Computed values

* Sr₂Zr₃O₈ (C2/m): MACE-MPA-0 (machine-learned potential) E_form -3.40 eV atom⁻¹
* CsMg₂Cd₂As₃ (Pmmm): PET-MAD-S 1.6+D3(BJ) (machine-learned potential) E_form -0.62 eV atom⁻¹
* CrTeBr (R3m): rVV10 E_form -0.55 eV atom⁻¹
* Sr₂Cu₂MgO₂Se₂ (I4/mmm): GAM E_form -1.32 eV atom⁻¹
* Tl3Bi3Te5Se (Cm): PET-OMAD-S (machine-learned potential) E_form -0.28 eV atom⁻¹
* Hf₂Pd₃Au₄ (C2/m): DFT-r2SCAN E_form -0.63 eV atom⁻¹
* In₄Ga₃P₆Sb (R3m): DFT-PBEsol E_form -0.21 eV atom⁻¹
* Fe₆BP₂ (P-62m), ferromagnetic order: DFT-r2SCAN E_form -0.28 eV atom⁻¹
* MnHgBr₂ (C2/m): DFT-r2SCAN (remark: doubtful: it includes the strain energy of another functional's geometry) E_form -0.98 eV atom⁻¹
* BaZn₂Si (P6₃/mmc): vdW-DF3-opt2 (remark: doubtful: it includes the strain energy of another functional's geometry) E_form -0.19 eV atom⁻¹
* Y₂NiPdGa (Imm2): PET-OMat-S (machine-learned potential) E_form -0.72 eV atom⁻¹
* CdGeAs₂ (P-4m2): DFT-PBEsol E_form 0.01 eV atom⁻¹; vs measured: CdGeAs2 (I-42d): formation enthalpy = -64.8 kJ/mol
* Nb₂FeIr₃ (Cmmm): PET-OMat-S (machine-learned potential) E_form -0.45 eV atom⁻¹
* CdSnSTe (P4/mmm): PET-MAD-S 1.6 (machine-learned potential) E_form -0.36 eV atom⁻¹
* Y₃Cd₂Al₇ (R-3m): PET-MAD-S 1.6 (machine-learned potential) E_form -0.39 eV atom⁻¹
* Sc₂In₃BN₆ (P3m1): SevenNet-l3i5 (machine-learned potential) E_form -0.13 eV atom⁻¹
* InAl5SbAs5 (P3m1): SevenNet-0 (machine-learned potential) E_form -0.38 eV atom⁻¹
* Ru₇Al (P-6m2): MACE-MPA-0 (machine-learned potential) E_form -0.09 eV atom⁻¹
* TiWS₃Se (P3m1): rVV10 E_form -0.98 eV atom⁻¹
* CsRbCa₂P₂ (P4mm): DFT-r2SCAN E_form -0.97 eV atom⁻¹
* MgZnPbCrO₆ (R3): DFT (LDA) (remark: doubtful: it includes the strain energy of another functional's geometry) E_form -1.92 eV atom⁻¹
* AlBiO₃ (C2/m): DFT-r2SCAN E_form -2.27 eV atom⁻¹
* Mg2Sc2Cu (I4/mmm): DFT (LDA) (remark: doubtful: it includes the strain energy of another functional's geometry) E_form -0.12 eV atom⁻¹
* Hf₂RePt (P4/mmm): PET-OMAD-S (machine-learned potential) E_form -0.75 eV atom⁻¹